1. reactant complex of the gas-phase ligand exchange Ti(N(CH3)2)2Cl2 + AlH3 → TiH(N(CH3)2)Cl2 + AlH2(N(CH3)2), spin multiplicity 1: ωB97X-D3(BJ) Al-N distance (bond that the reaction forms) 3.42 Å, Al-N Mayer bond order (bond that the reaction forms) 0.00
2. cubic Mo (Im-3m), substitutional-interstitial Al-N pair (Al on the Mo site), 108 atoms in the defect-free supercell: r2SCAN Al-N distance (in the most stable configuration found) 1.83 Å
3. intermediate state in Al-N bond cleavage by H₂SO₄(aq) in AlN modeled as the cluster Al(OH)₂(H₂O)-NHAl(OH)₂(H₂O), 3 further explicit waters, etchant at 1 mol/L, its parts already together, a path on which the metal first binds the new group; at this point: with the bond whole and a new group other than water on the metal: B3LYP-D4/C-PCM Al-N distance (bond to the leaving group) 1.973 Å
4. intermediate of the gas-phase ligand exchange Al(N(CH3)2)3 + Al(CH3)3 → Al(N(CH3)2)2(CH3) + Al(N(CH3)2)(CH3)2, 2S+1 = 1, both reactant-side and product-side bonds present: ωB97X-D3(BJ) Al-N distance (bond that the reaction breaks) 1.95 Å, Al-N Mayer bond order (bond that the reaction breaks) 0.64, Al-C distance (bond that the reaction breaks) 2.15 Å, Al-C Mayer bond order (bond that the reaction breaks) 0.55, Al-C distance (bond that the reaction forms) 2.11 Å, Al-C Mayer bond order (bond that the reaction forms) 0.72